crystal & symmetry & case & functional & shortest Ga–P bond length at peak stress among bonds present in the unstrained crystal [Å] & length of the longest original Ga–P bond at the stress maximum [Å] \\
\hline
GaP & F$\bar{4}$3m, No. 216 & pure shear stress on the (111) plane in the [1$\bar{1}$0] direction & DFT (r2SCAN) & 2.33 & 2.45 \\